Simulation summary

HSE06 on r²SCAN geometries gives an O atom (bonded to 2 In, 1 Ga and 1 Zn; 2.84 Å from the defect) at interstitial H (charge -1; as H on metal; nearest metals Ga at 1.6 Å, In at 2.0 Å, Ga at 2.9 Å, Ga at 3.1 Å and Ga at 3.1 Å) in low-density non-crystalline InGaZnO$_{4}$ (mass density 5.24 g/cm³) (remark: such values missed their lab check; a learned potential made the glass; usually not the lowest form at this charge) a quadrupole coupling C_Q of ¹⁷O of 2.20 MHz.